Computed values

Formula; Symmetry; Case; Functional; Remark; Atomic volume [Å³ per atom]
In4SeS3; Pm; -; PET-MAD-S 1.6 (machine-learned potential); doubtful: it relaxed to a cell whose proportions differ from the given one's by over 8%; 25.4
RuNiSi2; P21; biaxial ε∥ = +1.6%, (100) plane; PET-OMat-S (machine-learned potential); -; 12.5